Computed values

PdPtSi (P-62m) by PBE → computed VBM–CBM gap 0.00 eV
Ag2Se (Cmcm), (100) surface, 4.6 Å film by HSE06@PBE → ionization potential (IP) 6.24 eV
GeBiSbTe4, neutral Bi-on-Te antisite (next to 3 Bi) in a sheet, 28-atom cell by PBE (remark: doubtful) → net spin magnetisation per cell 0.299 μB, largest local magnetic moment (spin contribution) 0.047 μB
BiP (R3m, no. 160), (11$\bar{2}$0) slab, 10.2 Å thick film by PBEsol → ⟨d$_{NN}$⟩ 2.631 Å, film thickness (nucleus to nucleus) 7.859 Å, shortest interatomic distance d$_{min}$ 2.538 Å
Ni$_2$Pd (P$\bar{3}$m1, no. 164), Co incorporated on the Pd sublattice ($\mathrm{Co_{Pd}}$), 25% Co-doped by PBEsol → lattice parameter a 2.558 Å, unit cell dimension c 6.138 Å, average nearest-neighbor distance at the 12-coordinate dopant site 2.549 Å, volume change per atom -3.321 %
CMo$_2$N$_2$Nb (P3m1, no. 156) by PBE → lattice parameter a 2.923 Å, unit cell dimension c 8.550 Å, mass density 8.527 g/cm^3, ⟨d$_{NN}$⟩ 2.185 Å, shortest interatomic distance d$_{min}$ 2.164 Å
InN$_6$Sc$_5$ (C2/m, no. 12), (100) slab, 6.8 Å thick film by MACE-MPA-0+D3(BJ) (machine-learned potential) → surface energy σ 1.87 J m⁻²
HfTi3Si8 (C222), As substituting for Si (next to 5 Si and 5 Ti), 1 in 24 by r2SCAN → near-Fermi-level density of states (DOS, window half-width ≈ 0.4 eV) 0.322 states/eV per atom